{"compound": "aqueous half-reaction [MoOF3(OH)(H2O)] + e⁻ ⇌ [MoOF3(OH)(H2O)]⁻", "method": "LC-ωPBE-D3(BJ)/SMD//B3LYP-D4 with no outer waters and a literature proton hydration energy", "remark": "the same calculation in ωB97M-V/SMD missed its lab check; the method's mean absolute error on like measurements is 0.44 V", "standard reduction potential vs. SHE [V]": 0.80}
{"compound": "aqueous half-reaction [Cu(H2O)6]³⁺ + e⁻ ⇌ [Cu(H2O)6]²⁺", "method": "PBE0-D3(BJ)/SMD//B3LYP-D4 with 12 explicit outer waters", "remark": "the method's mean absolute error on like measurements is 0.19 V; a species often fell apart among outer waters", "standard reduction potential vs. SHE [V]": 2.57}